{"compound": "a-SiO2 with an OH site density of 4.1 sites/nm²", "system": "reaction PH3 → PH2* + H* (with the H going to the surface's O, opening one of the surface's Si-O bonds), 1.45 nm² of surface per supercell", "method": "rev-vdW-DF2//r²SCAN+rVV10", "remark": "r2SCAN+rVV10 missed its lab check on barriers; one patch of a glass that a learned potential made; the slab has a lower form", "barrier height measured from the adsorbed state [eV]": 2.33, "transition-state energy relative to the separated reactants [eV]": 1.85}